{"compound": "orthorhombic PbCa3S4", "space_group": "Pmmm", "method": "hybrid DFT (HSE06)", "calculated direct gap Eg^dir [eV]": 2.85, "density ρ [g/cc]": 3.92, "energy above the lowest-energy combination of other phases [meV/atom]": 16}
{"compound": "orthorhombic BeKAs", "space_group": "Pnma", "method": "hybrid DFT (HSE06)", "calculated direct gap Eg^dir [eV]": 2.25, "density ρ [g/cc]": 2.77, "energy above the lowest-energy combination of other phases [meV/atom]": -93}